Crystal, Space group, Case, experimental value, Method, Remark, Result
CuLuO₃, "Pm-3m, No. 221", in the LaCuO₃ lattice, -, GGA-PBEsol, -, electronic density of states near the Fermi level (within about 0.2 eV) 0.217 states/eV per atom; G_Hill 64.41 GPa; E_Hill 167.6 GPa; elastic stiffness constant C11 267.7 GPa; elastic stiffness constant C12 76.49 GPa; elastic stiffness constant C44 49.20 GPa
Cl₃Lu, "P6₃/m, No. 176", -, -, HSE06+D3, doubtful: it relaxed to a cell whose proportions differ from the given one's by over 8%, mean atomic volume 27.5 Å3/atom
AsIn₂Sb, "Aem2, No. 39", -, -, BEEF-vdW, doubtful: it includes the strain energy of another functional's geometry, E_f -0.14 eV per atom
AsO₆SbSr, "P312, No. 149", -, -, GGA-PBEsol, -, mean atomic volume 13.6 Å3/atom
AlIn₆PSb₆, "Imm2, No. 44", -, -, SevenNet-0 (machine-learned potential), without LO-TO splitting, maximum zone-center phonon frequency (no LO-TO splitting) 293 1/cm
Ag₂CoSiTe₄, "I-42m, No. 121", -, -, r²SCAN-L, doubtful: it includes the strain energy of another functional's geometry, E_f -0.03 eV per atom
AlB2-type MnB2, P6/mmm, +3.38% shear strain between [1-100] and [0001], "unstrained MnB2 (AlB2 type, P6/mmm): saturation moment per atom 0.0833 μB (bulk magnetic measurements)", PBEsol+SOC, -, magnetic moment 0.00 μB/atom
AlBaGeH, "P3m1, No. 156", +1% [0001] uniaxial strain, -, DFT-LDA, -, average electron effective mass 0.25 m_e
AgNa₂O₂Tl, "I4/mmm, No. 139", -, -, HSE, -, electronic density of states near the Fermi level (within about 0.2 eV) 0.025 states/eV per atom
HfNi₄Si₄Ti, "Cmmm, No. 65", -, -, MACE-MPA-0 (machine-learned potential), -, G_Hill 78.80 GPa; E_Hill 203.9 GPa; ν_VRH 0.294; isotropic aggregate VP 6.160 km s⁻¹; polycrystalline shear wave velocity 3.328 km s⁻¹; Debye temperature ΘD from the average sound velocity 465.8 K
calcium-ferrite-type CaGa₂O₄, "Pnma, No. 62", -, -, r²SCAN, -, average electron effective mass 0.32 m_e
PSnTi₂, "P6₃/mmc, No. 194", -, -, r²SCAN, -, electronic density of states near the Fermi level (within about 0.2 eV) 0.809 states/eV per atom
BaNi3Si, P4/nmm, on the lattice of BaAu3Si, -, r²SCAN, -, electronic density of states near the Fermi level (within about 0.2 eV) 0.270 states/eV per atom; degree of spin polarisation around EF -54.74 %; elastic stiffness constant C11 42.98 GPa; elastic stiffness constant C12 16.78 GPa; elastic stiffness constant C13 5.68 GPa; elastic stiffness constant C33 -16.14 GPa
Ag₂MgSe₄Si, "I-42m, No. 121", -, -, r²SCAN, -, average electron effective mass 0.17 m_e
CoZn, "Pmmn, No. 59", -, -, GGA-PBEsol, -, calculated band gap 0.00 eV
Al₂Co₂Ga₂Mn, "F222, No. 22", -, -, r²SCAN, doubtful, electronic density of states near the Fermi level (within about 0.4 eV) 0.436 states/eV per atom; degree of spin polarisation around EF -5.00 %; largest atomic spin magnetic moment 2.820 Bohr magnetons